GGA-PBEsol predicts that ZnCdSSe [P3m1] has a lowest q = 0 optical phonon frequency ν$_{opt}$ (minus sign if imaginary) of 44.84 cm^-1. GGA-PBE gives WO$_{3}$ [Pm$\bar{3}$m] ((110) biaxial strain, ε = -2%) (remark: doubtful) a lowest q = 0 optical phonon frequency ν$_{opt}$ (minus sign if imaginary) of -291.8 cm^-1.